Computed values

[DFT (r2SCAN)] Ti7NbN8SBr7 (space group P4mm): net magnetization = 0.00 μ_B/atom
[DFT (r2SCAN)] ScSiS₃ (space group R3̄): volume per atom = 22.2 Å³/atom
[DFT (r2SCAN)] Lu3Pd8Sb4 (space group Fm-3m): volume per atom = 18.6 Å³/atom
[r2SCAN+rVV10] Zn₂GaAl (space group R3̄m): shear modulus = 22 GPa, Young's modulus (Y) = 61 GPa
[DFT (r2SCAN)] lanthanum orthotantalate (space group P2/c): shear modulus = 63 GPa, Young's modulus (Y) = 165 GPa
[DFT (r2SCAN)] CoBeB (space group P6̄2m): volume per atom = 7.5 Å³/atom
[DFT (r2SCAN)] Mg₄Pd₃Cu (space group Im3̄m): net magnetization = 0.00 μ_B/atom
[r2SCAN+rVV10] InGePS (space group P63mc): shear modulus = 22 GPa, Young's modulus (Y) = 53 GPa